First-principles data

- anatase TiO2 (I41/amd), Al on Ti's site next to Y on Ti's site, in its lowest form at each charge: DFT-r2SCAN (remark: not checked against measurements) lowest principal value of the elastic dipole (positive if it expands the crystal) (charge -2, Fermi level at the valence band top) 11.9 eV, middle principal value of the elastic dipole (positive if it expands the crystal) (charge -2, Fermi level at the valence band top) 18.1 eV, highest principal value of the elastic dipole (positive if it expands the crystal) (charge -2, Fermi level at the valence band top) 18.9 eV
- the gas-phase protolysis Ir(acac)3 + CH3OH → Ir(CH3O)(acac)2 + Hacac, Hacac: acetylacetone (enol), acac: acetylacetonate: ωB97X-D3(BJ) Ir-O distance (reacting bond in the first reactant) 2.01 Å, Ir-O Mayer bond order (reacting bond in the first reactant) 1.12, Hirshfeld charge on the Ir in the first reactant 0.36 e, H-O distance (reacting bond in the second reactant) 0.96 Å, H-O Mayer bond order (reacting bond in the second reactant) 0.98
- Ge (Fd-3m), ordered alloy with Zn on 1 of 16 Ge sites, neutral Ge15Zn cell of symmetry F-43m: DFT-PBEsol mean lattice constant a (of the host's cell) 5.670 Å
- gaseous InCl3(NCMe), name: (acetonitrile)trichloroindium: G0W0@ωB97X-D3(BJ)//ωB97X-D3(BJ) (remark: not checked against measurements) binding energy of occupied level 14 (counted from the highest, with levels of like energy grouped) 26.7 eV, binding energy of occupied level 15 (counted from the highest, with levels of like energy grouped) 30.8 eV
- nitrogen diffusion from below toward the Cu(100) surface, 5.1 N/nm² adlayer (3 per cell), initial state: weakest-bound atom at its most stable site up to 2.15 Å deep, final state: at its most stable surface site, others adsorbed throughout: RPBE on rescaled rev-vdW-DF2 geometries (remark: not checked against measurements) overall barrier (without zero-point energy) 0.48 eV
- (101) surface of α-cristobalite SiO₂ with 4.9 Q³ silanols/nm², band of the Hf-O stretch of OH bonded to Hf (mixed with the bend of OH bonded to Hf; the 2nd highest in wavenumber of 3 such; one mode per cell) at the reacting site before the step Hf-O-H* + AlMe3 → Hf-O-AlMe2* + CH4 (earlier: HfCl4 binds at O-H and loses Cl as HCl, then H2O replaces the grafted group's Cl with OH, releasing HCl (three times)), in-plane cell area of 1.6 nm²: rev-vdW-DF2 mean length of the stretching bonds 1.998 Å
- bare (110) surface of NiAl, ordered monolayer of the carboxylic acid C13H23F3O2 (R-COOH → RCOO* + ½ H2, R = 12,12,12-trifluorododecyl), coverage 2.89 molecules nm⁻², 1 per surface cell: BEEF-vdW on rev-vdW-DF2 geometries (remark: not checked against measurements) reaction energy per molecule (from the uncoated surface and the gas, negative if favourable) -2.31 eV, work function of the uncoated surface 4.91 eV
- As vacancy near the heterointerface of Al₀.₂₅Ga₀.₇₅As grown pseudomorphically on GaAs(001), 2.1 Å into Al₀.₂₅Ga₀.₇₅As from interface no. 1, site having 1 Al and 3 Ga atoms as bonding partners: DFT-HSE06 (remark: one site in one model; not converged with the cell's size; this method missed its lab check) transition level above valence band of Al0.25Ga0.75As (-1/-3) 1.25 eV, transition level below conduction band of Al0.25Ga0.75As (-1/-3) 0.32 eV
- amorphous InGaZnO₄ cooled from the melt at 3 K/ps, O atom (bonded to 4 In; 3.69 Å from the defect) at an O vacancy (charge +2; the missing O was bonded to 2 In and 1 Ga; nearest metals In at 2.0 Å, Ga at 2.1 Å, Ga at 2.5 Å, In at 2.7 Å and Ga at 3.3 Å): DFT-r2SCAN (remark: not checked against measurements; a learned potential made the glass; without the cell's charged background, about 0.2 eV higher per unit of positive charge; with the core hole its sign may differ) initial-state O 1s binding-energy shift (relative to its element's mean in the defect-free film) 0.47 eV, initial-state O 1s binding-energy shift (relative to the same atom without the defect) 0.06 eV
- cubic CoSi (#198), Br at a vacancy trap on the Co sublattice, Br with 7 Si and 6 Co neighbors: RPBE on rescaled r²SCAN geometries (remark: not checked against measurements; the small cell strains the interstitial, raising its energy) binding energy of interstitial Br to the vacancy (positive if they attract, without zero-point energy) 3.85 eV, binding energy of interstitial Br to the vacancy (positive if they attract, with zero-point energy from r2SCAN) 3.87 eV
- diffusion of the pair of substitutional P and a vacancy on Si sites along the (112)[1-10] symmetric tilt grain boundary in C11b MoSi2: DFT-r2SCAN (remark: not checked against measurements) segregation energy from the same defect in bulk MoSi2 (negative if bound) -1.89 eV
- F-43m AlSb host with magnesium incorporated at 3.12% of the aluminum lattice positions (5.4×10²⁰ cm⁻³), neutral dopant repeated periodically, cell clamped at the dopant-free r2SCAN+rVV10 lattice, SO coupling ignored: DFT-r2SCAN (remark: the same calculation in HSE06 missed its lab check) optical effective mass (undoped host with as many holes in rigid bands) 0.417 m_e, unscreened plasma energy (undoped host with as many holes in rigid bands) 1.33 eV
- second intermediate in the aqueous cleavage of the Si-Si bond of Si(OH)-Si at a corner of a ten-atom cage cut from silicon and capped with H, as on a (111) face (a cluster model of silicon) by NH2O⁻, 3 further explicit waters, etchant at 1 mol/L, associative path; at this point: with the bond broken and a new group on the center: B3LYP-D4/C-PCM Si-Si distance (bond to the leaving group) 3.067 Å
- zinc-blende GaP (F-43m), Os on Ga's site, charge 0, spin 1/2, about C3v symmetry, nucleus: P with 1 Os at 2.30 Å and 3 Ga at 2.37 Å, 2.3 Å from the atom with the most spin: r²SCAN on HSE06 geometries (remark: the isotropic part lacks core polarization) isotropic ³¹P hyperfine coupling a 108 MHz, axial ³¹P hyperfine coupling b (A∥ = a + 2b) 29.8 MHz
- non-crystalline In-Zn oxide of metal composition In:Zn = 2:1, In atom (bonded to 6 O at 2.04 to 2.48 Å), undefected host, quenched structure no. 8: HSE06 on r²SCAN geometries (remark: such values missed their lab check, which had only other elements; a learned potential made the glass) quadrupole coupling C_Q of ¹¹⁵In 147 MHz
- the transition state of the gas-phase ligand exchange SiBr2(CH3)2 + Al(CH3)3 → SiBr(CH3)3 + Al(CH3)2Br, singlet path: ωB97X-D3(BJ) Al-Br distance (forming bond) 2.38 Å, Al-Br Mayer bond order (forming bond) 0.68